Calculated properties

[r2SCAN meta-GGA] Zn4P6N12Se in No. 217, neutral Se-on-P antisite defect (SeP), 46-atom cell, from the pure elements: E_form = 7.92 eV